The reaction O-Hf(NEtMe)3* + H2S → O-Hf(NEtMe)2(SH)* + HNEtMe (co-reactant's ligand exchange; following O-H* + Hf(NEtMe)4 → O-Hf(NEtMe)3* + HNEtMe; the grafted Hf is bonded to one O and one OH of the surface) on α-cristobalite SiO2(101) terminated by 4.9 non-geminal single silanol groups per nm² (1.63 nm² simulation cell) was studied in rev-vdW-DF2//r²SCAN+rVV10 (remark: not checked against measurements), where its adsorption energy before reaction (negative if bound) equals -0.45 eV, its reaction energy (from the separated reactants to the separated products) equals -0.17 eV, its reaction energy (from the separated reactants to the separated products, at the best site found) equals -0.46 eV, its reaction energy (from the separated reactants to the adsorbed products, before desorption) equals -0.57 eV and its desorption energy of the gaseous product equals 0.40 eV. Within HSE06-D3(BJ)//r²SCAN+rVV10, the reaction AsH2C(CH3)3(g) → AsHC(CH3)3* + H* (dissociative adsorption; AsHC(CH3)3 goes to the Si atom and H to the Ge atom) at the two atoms of one dimer (bare Si and bare Ge) on bare silicon (001) wafer surface, 2×1 reconstructed (2.36 nm² simulation cell) (remark: not checked against measurements) is found to have an adsorption energy before reaction (negative if bound) of -1.81 eV and a reaction energy (from the separated reactants to the product) of -2.32 eV. The reaction C2H2(g) → C2H2* (addition to dangling bonds; one C atom bonds to each site) at two neighbouring atoms of a step's edge (bare Si and bare Si) on Si(001)-(2×1) with SB steps lacking rebonded edge atoms and H passivation away from the reaction site (4.73 nm² simulation cell) was studied in RPBE//r²SCAN+rVV10 (remark: not checked against measurements; one of the step's bonds has already formed), where its adsorption energy before reaction (negative if bound) equals -0.32 eV. The reaction N2(g) → N2* (addition to dangling bonds; one N atom bonds to each site) at two top atoms that surface each other across a trough (bare Si and bare C) on 4H-SiC (11-20) surface with the remaining sites H-covered (1.07 nm² simulation cell) was studied in RPBE//r²SCAN+rVV10 (remark: not checked against measurements; one of the step's bonds has already formed), where its adsorption energy before reaction (negative if bound) equals 0.05 eV.